Task: estimate the r2SCAN+rVV10 result for F-43m NiMnSb(111) on R-3m Bi2Se3(0001).
Answer: minimum distance across the interface d$_{min}$ 2.35 Å and interface dipole (ID) -1.24 eV

Task: estimate the r2SCAN+rVV10 with HSE06 band edges result for I-4 Ni3P(110) on Fm-3m RaF2(110) (remark: this method failed a lab check: a barrier's change between two metals on one substrate).
Answer: φ$_{Bn}$ 2.80 eV and φ$_{Bp}$ 5.00 eV

Q: What does r2SCAN+rVV10 with HSE06 band edges give for the Ruddlesden-Popper Ba$_2$ZrS$_4$(001)/orthorhombic Ag$_2$SiO$_3$(001) interface?
A: The valence-band offset (Ba$_2$ZrS$_4$ minus Ag$_2$SiO$_3$) is 0.272 eV and the conduction-band offset (Ba$_2$ZrS$_4$ minus Ag$_2$SiO$_3$) is -0.386 eV.

Task: estimate the r2SCAN+rVV10 result for Pbam Y4C5(110) on I4/mmm In(110).
Answer: interfacial work of separation 1.38 J m⁻², minimum distance across the interface d$_{min}$ 2.37 Å and work function of Y$_4$C$_5$ minus that of In -0.434 eV

Task: estimate the r2SCAN+rVV10 result for a film of hexagonal LaSeF(10$\bar{1}$0) on tetragonal SnO(001).
Answer: interfacial work of separation 0.276 J m⁻², minimum distance across the interface d$_{min}$ 3.08 Å and interface dipole (ID) 0.0916 eV

Task: estimate the r2SCAN+rVV10 with HSE06 band edges result for the orthorhombic KNbO$_3$(010)/cubic Mg$_2$Sn(111) interface, coincidence cell 3.
Answer: valence-band offset (KNbO$_3$ minus Mg$_2$Sn) -4.03 eV and conduction-band offset (KNbO$_3$ minus Mg$_2$Sn) -0.777 eV

Task: estimate the HSE06 + SOC result for In0.5Ga0.5P/In0.125Al0.3125Ga0.5625As0.625P0.375 on GaAs(001).
Answer: conduction-band offset (In$_{0.125}$Al$_{0.3125}$Ga$_{0.5625}$As$_{0.625}$P$_{0.375}$ minus In$_{0.5}$Ga$_{0.5}$P) 0.174 eV, valence-band offset (In$_{0.5}$Ga$_{0.5}$P minus In$_{0.125}$Al$_{0.3125}$Ga$_{0.5625}$As$_{0.625}$P$_{0.375}$) -0.181 eV, calculated band gap of In$_{0.5}$Ga$_{0.5}$P 1.94 eV and calculated band gap of In$_{0.125}$Al$_{0.3125}$Ga$_{0.5625}$As$_{0.625}$P$_{0.375}$ 1.93 eV

Task: estimate the r2SCAN+rVV10 with HSE06 band edges result for a bilayer with SnS$_2$ on top of Mo$_{0.75}$W$_{0.25}$Se$_2$.
Answer: conduction-band offset (SnS$_2$ minus Mo$_{0.75}$W$_{0.25}$Se$_2$) -1.14 eV

Task: estimate the r2SCAN+rVV10 result for a film of rhombohedral CrCl$_3$(0001) on layered LiNbO$_2$(0001).
Answer: interfacial work of separation 0.807 J m⁻², minimum distance across the interface d$_{min}$ 2.38 Å and interface dipole (ID) 3.54 eV

Task: estimate the r2SCAN+rVV10 with HSE06 band edges result for the rhombohedral IrF$_3$(01$\bar{1}$2)/monoclinic BiVO$_4$(010) interface.
Answer: valence-band offset (IrF$_3$ minus BiVO$_4$) 1.31 eV and conduction-band offset (IrF$_3$ minus BiVO$_4$) 1.40 eV

Task: estimate the r2SCAN+rVV10 result for Cmce Ga(111) on R3m KNO3(11-20).
Answer: minimum distance across the interface d$_{min}$ 2.07 Å and interface dipole (ID) 1.13 eV

Q: What does r2SCAN+rVV10 with HSE06 band edges give for a bilayer with GeH on top of GaTe (remark: this method failed a lab check: barrier for holes)?
A: The valence-band offset (GaTe minus GeH) is -0.517 eV.

Q: What does r2SCAN+rVV10 with HSE06 band edges give for Ir(111) on Ca-ended CaSnO3(010) (orthorhombic perovskite structure)?
A: The φ$_{Bn}$ is 0.884 eV.

Q: What does r2SCAN+rVV10 with HSE06 band edges give for Cmcm V2B3(111) on P21/c ZrO2(110) (remark: this method failed a lab check: a barrier's change between two metals on one substrate)?
A: The φ$_{Bn}$ is 1.65 eV and the φ$_{Bp}$ is 3.56 eV.

Task: estimate the r2SCAN+rVV10 result for a film of rhombohedral Ba$_2$BiSbO$_6$(01$\bar{1}$2) on cubic BaSnO$_3$(100), coincidence cell 3.
Answer: minimum distance across the interface d$_{min}$ 1.99 Å

Task: estimate the r2SCAN+rVV10 result for a film of hexagonal Ti(0001) on cubic C(111).
Answer: minimum distance across the interface d$_{min}$ 2.07 Å